Q: What does DD-PBE0 give for interstitial hydrogen in amorphous indium gallium oxide (In:Ga = 1:5) (sample #8, 180 atoms) (remark: a learned potential made the glass; the activation energy is too high, to judge by measurements)?
A: The macroscopic migration barrier, highest saddle on the easiest long-range path minus deepest-site energy, q = +1 is 1.30 eV.

Q: What does HSE06 give for interstitial hydrogen in amorphous gallium zinc oxide (Ga:Zn = 5:1) (sample #7, 174 atoms) (remark: a learned potential made the glass; the activation energy is too high, to judge by measurements)?
A: The macroscopic migration barrier, highest saddle on the easiest long-range path minus deepest-site energy, q = +1 is 1.20 eV.